Relaxed structures from a DFT study of these cases:
- an O vacancy with added F near the interface of amorphous ZrO2 on amorphous Al2O3
- an O vacancy near the interface of amorphous ZrO2 on amorphous Al2O3

They can include metastable forms and reference structures, such as a clean host or a free molecule. Learned potentials proposed many of the starting structures, and made any amorphous part.

A periodic cell (Al52FO157Zr40, charge -1), relaxed in r2SCAN:
250
Lattice="11 0 0 0 11 0 0 0 23.5601" pbc="T T T"
O 0.709 4.488 0.068
Zr 0.041 6.559 0.126
Al 3.271 7.128 0.092
Zr 4.623 2.212 0.434
O 6.884 7.179 0.398
Zr 1.119 9.465 0.357
O 2.338 0.155 0.542
O 9.612 3.067 0.48
O 3.733 5.411 0.542
Zr 8.14 1.743 0.817
O 10.158 8.38 0.91
Zr 4.486 9.957 1.052
Zr 8.016 8.653 1.188
O 1.697 7.54 1.256
O 4.353 7.773 1.432
O 8.541 10.895 1.435
O 7.422 4.971 1.488
O 0.834 1.911 1.615
O 6.287 9.756 1.762
Zr 5.389 5.821 1.851
O 4.405 1.039 2.008
O 4.991 3.667 1.982
Zr 10.992 3.781 2.105
O 10.348 5.828 2.055
O 0.754 9.862 2.312
O 7.015 1.706 2.618
Zr 2.044 0.577 2.736
O 3.318 9.857 2.734
Zr 10.471 8.051 2.935
O 1.685 4.238 2.954
Zr 8.418 5.494 3.173
Zr 2.931 7.92 3.238
O 8.55 9.09 3.226
O 6.697 6.803 3.296
Zr 7.39 10.793 3.333
O 3.94 6.162 3.372
O 9.52 3.636 3.537
Zr 5.187 2.424 3.588
O 1.212 6.981 3.922
O 3.275 1.625 4.087
O 6.951 4.053 4.185
O 8.96 0.739 4.302
O 0.941 0.773 4.435
O 9.428 6.96 4.424
Zr 2.658 4.922 4.489
O 6.068 9.657 4.492
O 4.399 3.926 4.728
Zr 7.466 7.983 4.9
O 10.985 9.044 4.85
Zr 8.331 2.606 4.976
O 6.399 1.642 5.23
O 3.397 8.371 5.184
Zr 10.367 10.834 5.496
O 1.685 3.414 5.591
O 7.477 6.114 5.816
Zr 0.17 7.188 5.765
O 8.549 9.541 5.779
Zr 2.311 1.465 5.925
Zr 5.905 4.747 5.975
O 1.753 5.879 6.125
Zr 4.758 9.495 6.129
O 4.139 0.465 6.303
O 10.043 2.036 6.271
O 10.255 5.474 6.501
O 4.308 5.97 6.541
O 7.765 3.598 6.685
O 6.42 8.367 6.658
O 1.318 10.906 6.752
O 4.867 3.304 7.211
Zr 0.741 4.197 7.225
Zr 5.772 1.447 7.399
O 1.057 8.08 7.382
O 7.787 0.812 7.609
Zr 8.465 5.425 7.596
Zr 2.965 6.914 7.603
O 9.952 10.494 7.586
Zr 7.836 9.587 7.665
O 1.633 2.415 7.91
O 8.908 7.592 7.953
O 3.697 8.796 7.993
O 5.812 10.386 7.959
O 6.445 5.325 8.063
Zr 9.533 1.642 8.205
O 10.03 3.772 8.438
Zr 0.748 9.875 8.367
O 1.587 5.538 8.56
O 3.962 1.052 8.922
Zr 5.079 4.277 9.021
O 6.157 2.467 9.22
O 0.039 0.815 9.501
O 4.035 6.163 9.486
Zr 4.345 10.109 9.515
O 8.633 5.626 9.64
O 8.474 9.555 9.67
Zr 2.235 1.835 9.779
O 3.203 3.695 9.838
O 2.178 10.432 9.836
Zr 9.438 7.558 9.966
O 0.097 8.758 10.003
O 8.912 2.191 10.108
O 5.8 8.514 10.183
Zr 2.089 5.373 10.514
Zr 9.601 4.062 10.581
O 2.252 7.452 10.638
O 5.831 0.017 10.701
O 0.81 3.731 10.656
Zr 5.595 1.956 11.106
O 5.603 4.105 11.074
O 10.688 6.107 11.094
Zr 4.453 7.357 11.149
Zr 7.26 9.689 11.247
Zr 10.149 0.865 11.413
O 3.685 1.63 11.49
Zr 1.609 9.187 11.456
O 3.743 9.252 11.478
O 8.416 7.886 11.656
O 1.262 1.435 11.78
O 8.196 0.403 11.983
O 8.263 4.488 12.155
O 10.147 2.72 12.267
Al 6.541 4.877 12.275
O 3.252 5.845 12.286
O 6.133 6.603 12.272
O 10.905 10.124 12.291
Al 0.844 3.184 12.373
Al 2.711 1.243 12.932
Al 10.65 6.238 12.852
O 6.425 2.118 12.963
F 0.764 7.578 13.116
O 0.619 4.806 13.23
Al 7.523 7.388 13.165
O 6.943 9.133 13.23
O 2.093 10.428 13.376
Al 8.089 1.366 13.538
O 2.192 2.93 13.539
O 9.059 6.327 13.72
O 4.18 0.657 13.894
O 9.776 0.727 13.911
Al 3.057 6.381 13.932
O 6.639 4.632 14.034
Al 0.275 10.665 14.044
Al 8.409 4.553 14.129
O 3.565 8.108 14.133
Al 5.587 1.531 14.433
Al 3.549 9.975 14.415
O 8.639 2.831 14.48
O 7.012 0.497 14.755
O 4.507 5.861 14.79
Al 1.505 4.031 14.856
O 6.793 7.312 14.949
Al 6.863 9.741 14.88
O 0.86 1.171 15.048
Al 10.207 2.093 15.104
O 2.007 5.762 15.239
Al 4.975 7.582 15.248
Al 5.521 4.597 15.363
O 5.176 9.484 15.422
O 10.814 9.619 15.396
O 10.822 3.798 15.498
O 5.242 2.846 15.57
O 8.226 9.176 15.851
O 8.416 5.183 15.982
O 2.983 10.658 15.955
Al 8.21 7.299 16.114
Al 2.179 1.247 16.222
O 2.375 3.117 16.164
O 9.986 7.054 16.376
O 9.648 1.202 16.533
Al 10.211 5.143 16.608
Al 9.335 10.402 16.555
Al 0.059 8.432 16.683
O 4.366 7.421 16.894
Al 2.215 6.185 17
O 5.896 4.874 17.103
Al 4.341 10.236 17.156
O 5.222 0.719 17.256
Al 5.493 2.372 17.322
O 1.633 7.869 17.31
Al 7.668 4.599 17.539
O 0.684 5.454 17.524
O 7.237 2.793 17.572
O 7.385 7.149 17.707
Al 8.517 1.616 17.787
O 10.349 9.661 17.82
O 8.032 10.936 17.841
O 2.446 1.467 17.929
Al 2.526 3.308 17.954
O 3.188 5.134 18.038
O 9.552 4.287 18.087
Al 5.653 7.63 18.052
O 5.596 9.364 18.214
O 3.002 10.019 18.393
O 4.374 3.11 18.548
Al 4.888 4.943 18.63
Al 2.158 8.602 18.85
Al 6.972 10.15 18.971
O 1.139 3.496 19.11
Al 0.131 5.011 19.219
O 7.629 5.065 19.274
O 9.159 1.992 19.354
O 5.319 6.548 19.366
Al 10.682 10.316 19.447
Al 2.667 0.447 19.452
Al 8.032 6.887 19.486
O 9.775 6.756 19.606
O 0.841 0.574 19.748
Al 8.808 3.773 19.791
O 7.691 8.747 19.767
O 0.696 8.924 19.79
O 1.16 6.187 20.125
O 3.064 7.877 20.14
O 6.705 0.385 20.271
O 2.72 1.964 20.447
Al 0.964 2.259 20.37
O 5.317 4.374 20.39
Al 3.95 3.17 20.58
Al 0.032 7.49 20.555
O 9.433 10.687 20.608
Al 8.28 1.203 20.747
O 10.246 4.216 20.721
O 3.731 10.598 20.751
Al 2.708 6.28 21.002
O 7.836 2.973 21.061
Al 5.693 6.009 21.163
O 7.277 6.85 21.208
O 2.979 4.495 21.337
Al 5.266 0.231 21.441
Al 3.956 8.835 21.376
Al 7.229 8.588 21.49
O 5.047 2.165 21.559
O 5.653 9.32 21.647
Al 6.364 3.368 21.838
O 4.321 6.912 21.917
O 0.418 2.379 22.065
O 0.054 8.025 22.223
Al 9.472 10.504 22.388
O 8.44 0.926 22.502
Al 10.331 3.838 22.534
O 6.32 4.972 22.546
O 1.949 6.341 22.638
O 8.355 9.178 22.673
O 9.382 5.491 22.916
O 3.116 8.9 23.018
O 0.041 10.933 23.04
Al 2.486 4.53 23.112
O 5.089 0.309 23.212
O 2.752 2.758 23.416
Al 7.682 5.691 23.414
Al 1.253 1.506 23.455
O 6.564 2.626 23.493

A periodic cell (Al52FO157Zr40, charge +1), relaxed in r2SCAN:
250
Lattice="11 0 0 0 11 0 0 0 23.5601" pbc="T T T"
O 0.688 4.499 0.136
Al 3.275 7.123 0.076
Zr 0.005 6.546 0.157
Zr 4.607 2.249 0.419
Zr 1.096 9.451 0.366
O 9.593 3.086 0.52
O 3.714 5.401 0.549
O 7.039 7.23 0.527
O 2.301 0.136 0.568
Zr 8.109 1.78 0.82
O 10.065 8.271 1.041
Zr 4.458 9.975 1.033
Zr 8.01 8.893 1.062
O 1.63 7.538 1.296
O 4.353 7.768 1.413
O 8.562 10.919 1.427
O 7.432 4.968 1.585
O 0.833 1.924 1.657
O 6.285 9.798 1.763
Zr 5.349 5.788 1.86
O 4.327 1.066 1.99
O 4.992 3.667 1.997
Zr 10.988 3.783 2.146
O 10.206 5.849 2.112
O 0.751 9.793 2.385
O 6.952 1.613 2.599
O 3.326 9.858 2.718
Zr 2.076 0.583 2.752
O 1.623 4.308 3.028
Zr 10.633 8.036 3.035
O 8.486 8.921 3.113
Zr 2.952 7.921 3.244
Zr 8.288 5.331 3.381
O 3.929 6.145 3.365
O 6.641 6.686 3.374
Zr 7.399 10.763 3.427
Zr 5.171 2.383 3.579
O 9.483 3.583 3.568
O 1.231 7.028 3.941
O 3.293 1.586 4.113
O 9.047 0.707 4.191
O 6.936 3.92 4.213
O 9.391 6.946 4.39
O 0.972 0.737 4.45
O 6.042 9.563 4.465
Zr 2.647 4.985 4.56
O 4.391 3.912 4.696
Zr 7.456 7.933 4.867
O 10.918 8.959 4.94
Zr 8.336 2.487 5.004
O 6.453 1.455 5.155
O 3.413 8.378 5.167
Zr 10.401 10.819 5.49
O 1.781 3.394 5.609
O 8.477 9.63 5.65
O 7.527 5.974 5.704
Zr 2.338 1.418 5.954
Zr 5.824 4.75 5.973
Zr 10.945 7.144 6.019
Zr 4.765 9.444 6.139
O 10.044 1.936 6.243
O 1.637 5.908 6.163
O 4.146 0.418 6.304
O 10.222 5.196 6.309
O 4.2 5.936 6.457
O 7.744 3.458 6.708
O 6.487 8.299 6.66
O 1.306 10.871 6.761
O 4.87 3.277 7.193
Zr 0.784 4.136 7.204
Zr 5.756 1.417 7.401
O 1.103 8.078 7.442
Zr 8.498 5.271 7.509
O 7.781 0.776 7.57
Zr 7.816 9.656 7.573
O 9.938 10.442 7.567
Zr 2.911 6.901 7.658
O 9.348 7.354 7.664
O 1.65 2.354 7.912
O 5.827 10.355 7.937
O 6.441 5.312 7.972
O 3.743 8.758 7.982
Zr 9.542 1.569 8.185
O 10.059 3.687 8.386
Zr 0.771 9.872 8.413
O 1.585 5.463 8.557
O 3.99 1.01 8.921
Zr 5.128 4.247 9.03
O 6.16 2.409 9.193
O 0.02 0.762 9.494
O 4.1 6.095 9.453
O 8.41 9.307 9.52
Zr 4.35 10.059 9.536
O 8.639 5.554 9.552
Zr 2.281 1.819 9.797
O 3.256 3.676 9.851
Zr 9.489 7.469 9.888
O 2.199 10.415 9.855
O 8.841 2.143 10.03
O 0.068 8.759 10.027
O 5.81 8.488 10.163
Zr 9.639 3.932 10.447
O 2.289 7.436 10.388
Zr 2.099 5.369 10.527
O 0.808 3.712 10.627
O 5.868 10.969 10.704
O 5.833 4.086 11.027
O 10.713 6.121 11.033
Zr 5.634 1.912 11.093
Zr 4.495 7.286 11.112
Zr 7.293 9.599 11.206
Zr 10.202 0.756 11.421
O 3.716 1.649 11.489
Zr 1.631 9.065 11.494
O 3.741 9.161 11.466
O 8.479 7.804 11.641
O 1.279 1.439 11.769
O 8.256 0.306 11.939
O 10.094 2.652 12.142
O 8.536 4.713 12.205
O 3.252 5.887 12.235
O 6.189 6.588 12.244
Al 6.707 4.899 12.258
O 10.969 10.067 12.329
Al 0.785 3.163 12.363
Al 10.112 5.841 12.662
Al 2.731 1.277 12.939
O 6.525 2.122 12.91
F 1.391 7.562 13.057
O 0.417 4.758 13.198
Al 7.503 7.41 13.204
O 6.955 9.139 13.202
O 2.136 10.498 13.398
Al 8.154 1.347 13.497
O 2.144 2.976 13.525
O 4.245 0.708 13.857
O 9.847 0.758 13.867
O 8.946 6.406 13.89
Al 2.881 6.57 13.853
O 6.643 4.62 14.019
Al 0.338 10.68 14.08
O 3.616 8.21 14.15
Al 5.655 1.574 14.396
Al 8.371 4.56 14.355
Al 3.599 10.049 14.437
O 8.667 2.832 14.461
O 7.055 0.506 14.719
O 4.419 5.902 14.706
Al 1.467 4.095 14.857
Al 6.858 9.75 14.873
O 6.742 7.351 14.97
O 0.867 1.208 15.088
Al 10.229 2.114 15.13
O 1.948 5.827 15.214
Al 4.929 7.591 15.245
Al 5.429 4.641 15.315
O 10.825 9.637 15.408
O 10.797 3.837 15.549
O 5.192 9.544 15.471
O 5.251 2.856 15.556
O 8.228 9.198 15.841
O 3.041 10.782 15.961
O 8.401 5.189 16.06
Al 8.196 7.341 16.114
Al 2.191 1.331 16.242
O 2.372 3.193 16.164
O 9.957 7.079 16.442
O 9.63 1.224 16.53
Al 9.32 10.427 16.567
Al 10.229 5.2 16.672
Al 0.048 8.453 16.702
O 4.308 7.397 16.889
Al 2.25 6.249 16.983
O 5.842 4.899 17.083
Al 4.341 10.315 17.182
Al 5.488 2.432 17.336
O 1.623 7.917 17.332
O 5.268 0.763 17.415
O 7.235 2.856 17.567
Al 7.608 4.663 17.58
O 0.72 5.5 17.55
O 7.345 7.164 17.703
Al 8.495 1.659 17.78
O 10.339 9.693 17.83
O 8.012 10.978 17.828
O 2.461 1.545 17.946
Al 2.511 3.387 17.963
Al 5.605 7.645 18.039
O 3.177 5.18 18.061
O 9.578 4.384 18.164
O 5.54 9.372 18.218
O 2.971 10.073 18.397
O 4.377 3.168 18.593
Al 4.87 4.987 18.648
Al 2.135 8.652 18.872
Al 6.899 10.229 18.927
O 1.149 3.541 19.147
Al 0.14 5.042 19.24
O 9.114 2.059 19.35
O 7.596 5.117 19.304
O 5.293 6.585 19.382
Al 10.678 10.37 19.435
Al 2.658 0.5 19.455
Al 7.998 6.956 19.486
O 0.831 0.631 19.745
O 9.725 6.856 19.681
O 7.646 8.83 19.726
Al 8.804 3.839 19.814
O 0.682 8.983 19.841
O 1.115 6.239 20.173
O 3.042 7.911 20.162
O 6.676 0.423 20.288
Al 0.965 2.301 20.397
O 2.717 1.989 20.488
O 5.315 4.427 20.455
Al 3.943 3.206 20.584
Al 0.004 7.555 20.607
O 9.425 10.774 20.581
Al 8.239 1.274 20.735
O 10.248 4.241 20.762
O 3.72 10.627 20.767
Al 2.678 6.307 21.012
O 7.821 3.041 21.088
Al 5.687 6.072 21.191
O 7.243 6.942 21.211
O 2.953 4.522 21.348
Al 7.212 8.68 21.429
Al 3.934 8.875 21.387
Al 5.244 0.283 21.451
O 5.035 2.218 21.6
O 5.631 9.358 21.718
Al 6.345 3.455 21.852
O 4.295 6.947 21.95
O 0.404 2.392 22.101
O 0.051 8.075 22.311
Al 9.493 10.608 22.331
O 8.427 0.99 22.503
Al 10.31 3.839 22.557
O 6.325 5.059 22.614
O 8.371 9.273 22.609
O 1.921 6.347 22.665
O 9.375 5.498 22.947
O 3.073 8.914 23.043
Al 2.455 4.538 23.117
O 0.026 10.949 23.084
O 5.08 0.35 23.231
O 2.723 2.766 23.437
Al 1.238 1.516 23.484
O 6.556 2.693 23.512
Al 7.706 5.701 23.51

A periodic cell (Al52FO157Zr40, net moment 1 μB), relaxed in r2SCAN:
250
Lattice="11 0 0 0 11 0 0 0 23.5601" pbc="T T T"
O 0.698 4.496 0.134
Al 3.27 7.122 0.084
Zr 0.013 6.546 0.162
Zr 4.618 2.234 0.419
Zr 1.108 9.452 0.375
O 9.598 3.083 0.515
O 3.716 5.396 0.547
O 7.069 7.236 0.504
O 2.306 0.137 0.564
Zr 8.121 1.77 0.824
O 10.086 8.276 1.044
Zr 4.476 9.966 1.045
Zr 8.022 8.9 1.068
O 1.659 7.538 1.264
O 4.371 7.759 1.412
O 8.598 10.916 1.406
O 0.842 1.931 1.65
O 7.431 4.97 1.59
O 6.305 9.807 1.764
Zr 5.348 5.774 1.868
O 4.331 1.051 1.985
O 4.994 3.649 1.99
O 10.213 5.852 2.106
Zr 10.996 3.792 2.155
O 0.754 9.802 2.382
O 6.947 1.592 2.575
O 3.324 9.853 2.713
Zr 2.077 0.586 2.752
O 1.617 4.31 3.055
Zr 10.637 8.047 3.051
O 8.492 8.928 3.113
Zr 2.975 7.914 3.259
Zr 8.287 5.337 3.397
O 3.939 6.125 3.366
O 6.641 6.702 3.358
Zr 7.422 10.768 3.471
Zr 5.182 2.362 3.579
O 9.49 3.598 3.57
O 1.245 7.06 3.904
O 3.293 1.581 4.104
O 9.084 0.752 4.155
O 6.936 3.913 4.199
O 0.967 0.76 4.441
O 9.389 6.952 4.385
O 6.024 9.552 4.44
Zr 2.663 4.976 4.596
O 4.402 3.885 4.688
Zr 7.447 7.94 4.862
Zr 8.351 2.499 5.014
O 10.883 8.965 4.955
O 6.496 1.421 5.126
O 3.423 8.367 5.174
Zr 10.399 10.846 5.493
O 1.802 3.398 5.642
O 8.428 9.721 5.6
O 7.526 5.972 5.671
Zr 2.334 1.416 5.961
Zr 5.829 4.744 5.962
O 1.598 5.916 6.139
Zr 10.899 7.149 6.057
Zr 4.77 9.473 6.137
O 4.144 0.444 6.296
O 10.017 1.959 6.266
O 10.189 5.169 6.281
O 4.163 5.908 6.403
O 6.503 8.318 6.649
O 7.688 3.47 6.701
O 1.286 10.872 6.738
O 4.86 3.305 7.198
Zr 0.737 4.142 7.217
O 1.11 8.104 7.42
Zr 5.759 1.471 7.46
Zr 8.489 5.261 7.524
O 9.915 10.46 7.55
Zr 2.904 6.917 7.612
O 9.372 7.333 7.619
Zr 7.811 9.716 7.558
O 7.782 0.832 7.661
O 1.56 2.327 7.918
O 6.425 5.364 7.942
O 5.831 10.381 7.884
O 3.757 8.76 7.953
Zr 9.557 1.622 8.253
O 10.005 3.741 8.42
Zr 0.736 9.884 8.417
O 1.5 5.513 8.528
O 4.033 1.075 8.898
Zr 5.103 4.325 9.034
O 6.204 2.524 9.203
O 4.019 6.149 9.434
O 10.983 0.728 9.521
O 8.377 9.283 9.479
Zr 4.364 10.081 9.515
O 8.603 5.598 9.555
O 3.231 3.683 9.739
Zr 2.282 1.833 9.781
O 2.213 10.458 9.773
Zr 9.475 7.473 9.902
O 0.067 8.72 9.987
O 8.917 2.185 10.118
O 5.756 8.527 10.187
Zr 2.142 5.387 10.467
O 2.271 7.464 10.542
O 5.935 0.041 10.577
O 0.84 3.732 10.638
Zr 9.603 4.056 10.596
Zr 5.641 1.945 11.078
O 5.593 4.105 11.07
O 10.651 6.077 11.087
Zr 4.358 7.392 11.23
Zr 7.259 9.609 11.173
O 3.773 9.365 11.436
Zr 10.181 0.844 11.46
O 3.731 1.644 11.473
Zr 1.64 9.172 11.482
O 8.459 7.848 11.607
O 1.311 1.439 11.751
O 8.237 0.329 11.951
O 8.254 4.485 12.135
O 10.178 2.725 12.256
Al 6.529 4.878 12.279
O 3.182 5.817 12.303
O 6.131 6.596 12.277
O 10.94 10.125 12.323
Al 0.878 3.201 12.358
Al 10.644 6.227 12.85
Al 2.748 1.246 12.92
O 6.474 2.103 12.929
Al 7.537 7.374 13.13
F 0.756 7.562 13.097
O 0.603 4.796 13.249
O 6.96 9.12 13.175
O 2.119 10.459 13.416
Al 8.117 1.337 13.514
O 2.203 2.924 13.546
O 9.05 6.316 13.712
O 4.231 0.659 13.859
O 9.81 0.741 13.893
Al 3.042 6.4 13.937
O 6.631 4.604 14.039
Al 8.404 4.547 14.14
O 3.591 8.121 14.124
Al 0.312 10.674 14.069
Al 5.629 1.537 14.401
Al 3.588 10.002 14.426
O 8.651 2.823 14.461
O 7.032 0.478 14.732
O 4.505 5.854 14.773
Al 6.877 9.713 14.841
Al 1.501 4.053 14.855
O 6.8 7.335 14.933
O 0.864 1.188 15.08
Al 10.218 2.108 15.105
Al 4.981 7.578 15.238
O 2.003 5.789 15.251
Al 5.5 4.578 15.364
O 5.195 9.491 15.424
O 10.827 9.631 15.411
O 10.826 3.808 15.523
O 5.253 2.807 15.589
O 8.237 9.184 15.841
O 8.42 5.19 15.983
O 3.05 10.739 15.963
Al 8.212 7.311 16.103
Al 2.191 1.297 16.232
O 2.39 3.159 16.173
O 9.985 7.065 16.384
O 9.652 1.215 16.528
Al 10.227 5.167 16.618
Al 9.334 10.416 16.555
Al 0.059 8.442 16.694
O 4.339 7.392 16.877
Al 2.247 6.22 17.01
O 5.878 4.878 17.105
Al 4.338 10.278 17.192
O 1.63 7.894 17.338
O 5.275 0.717 17.444
Al 5.507 2.383 17.359
Al 7.66 4.638 17.539
O 0.706 5.48 17.536
O 7.249 2.828 17.568
O 7.366 7.152 17.691
Al 8.523 1.646 17.776
O 10.347 9.674 17.827
O 8.03 10.968 17.827
O 2.472 1.511 17.941
Al 2.526 3.352 17.966
Al 5.627 7.621 18.035
O 9.566 4.351 18.117
O 3.192 5.155 18.073
O 5.554 9.345 18.213
O 2.973 10.046 18.404
O 4.393 3.141 18.597
Al 4.898 4.961 18.655
Al 2.134 8.63 18.879
Al 6.91 10.215 18.916
O 1.145 3.523 19.132
Al 0.137 5.032 19.224
O 9.137 2.044 19.349
O 7.611 5.101 19.276
O 5.306 6.569 19.378
Al 10.681 10.352 19.434
Al 2.666 0.48 19.457
Al 8.012 6.934 19.472
O 0.838 0.611 19.746
O 9.745 6.822 19.652
O 7.666 8.816 19.715
Al 8.802 3.822 19.799
O 0.682 8.963 19.842
O 1.131 6.222 20.153
O 3.052 7.897 20.163
O 6.686 0.409 20.279
Al 0.965 2.286 20.388
O 2.72 1.98 20.477
O 5.325 4.414 20.457
Al 3.951 3.191 20.586
Al 0.009 7.528 20.601
O 9.432 10.761 20.58
Al 8.248 1.26 20.729
O 10.246 4.234 20.744
O 3.731 10.616 20.764
Al 2.69 6.293 21.008
O 7.816 3.026 21.066
Al 5.701 6.062 21.191
O 7.26 6.927 21.192
O 2.963 4.509 21.343
Al 5.258 0.266 21.447
Al 7.232 8.665 21.421
Al 3.949 8.86 21.389
O 5.044 2.202 21.594
O 5.648 9.344 21.697
Al 6.355 3.442 21.853
O 4.308 6.935 21.946
O 0.411 2.392 22.093
O 0.041 8.052 22.299
Al 9.499 10.605 22.335
O 8.437 0.99 22.495
Al 10.317 3.839 22.555
O 6.345 5.05 22.609
O 8.38 9.269 22.604
O 1.929 6.338 22.652
O 9.384 5.488 22.94
O 3.091 8.911 23.038
Al 2.463 4.532 23.114
O 0.041 10.943 23.069
O 5.089 0.332 23.225
O 2.735 2.76 23.427
Al 1.245 1.515 23.48
O 6.564 2.681 23.504
Al 7.719 5.694 23.518
